First-principles data

- Ga2AsN (No. 8): MACE-MPA-0+D3(BJ) (machine-learned potential) V/N 16.3 A^3/atom
- Al3NPAs (No. 44): r²SCAN length of lattice vector a 3.675 Å, b lattice parameter 3.678 Å, c 15.15 Å
- cubic perovskite TiSrO3, neutral vacant O site (Va_O), 40-atom cell: PBE largest local spin magnetic moment μ_spin 0.000 μ_B
- AlGa6InN8 (No. 8), neutral Al-on-Ga antisite defect (Al_Ga) (site 6 of 6), 32-atom cell: PBE mean radial shift ⟨Δr⟩ of the defect's first neighbours (negative if inward) -0.051 Å, maximum change in position of a host atom 0.060 Å
- (1 0 0) ordered GaP0.5As0.5 surface (No. 115), 9.8 Å film: HSE06@PBE electron affinity 4.04 eV
- (0 1 0) ordered W0.5Mo0.5Si2 surface (No. 65), 15.6 Å film: PBEsol work function Φ 4.49 eV
- defect chalcopyrite In2ZnSe4, substitutional Ga on the Zn site (Ga_Zn), under +0.75% of biaxial strain in the (001) plane, 1 in 5: r2SCAN+D3(BJ) calculated largest spacing between adjacent energy levels near the Fermi level 1.412 eV, calculated energy gap between occupied and unoccupied states 0.000 eV; vs experimental value: undoped In2ZnSe4 (defect chalcopyrite, I-4): band gap 1.82 eV (298 K)
- Al3Co2 (No. 12): PET-OMat-S (machine-learned potential) VRH shear modulus G 59.83 GPa, Young's modulus (Voigt–Reuss–Hill average) 150.9 GPa, Poisson's ratio (Voigt–Reuss–Hill average) 0.261
- (11-20) CuBaP surface (No. 194), 6.1 Å film: PET-OMat-S (machine-learned potential) surface formation energy 0.67 J m⁻²
- ordered Mg0.375Zn0.625S (No. 6), neutral vacant Zn site (Va_Zn) (site 5 of 5), 32-atom cell: PBEsol (remark: doubtful: the moment doesn't fit the electron count, so bands are partly filled on this k-mesh) total spin magnetic moment of the cell 1.559 μ_B, largest local spin magnetic moment μ_spin 0.215 μ_B
- cerussite (PbCO3) (Pnma), (010) surface, 7.7 Å film: PBEsol electron affinity 3.29 eV
- beta-GaS, neutral vacant Ga site (Va_Ga), 32-atom cell: r2SCANh calculated largest spacing between adjacent energy levels near the Fermi level 1.158 eV, calculated energy gap between occupied and unoccupied states 0.269 eV, total spin magnetic moment of the cell 1 μ_B, largest local spin magnetic moment μ_spin 0.108 μ_B; vs experimental value: undoped GaS (P63/mmc): band gap 2.5 eV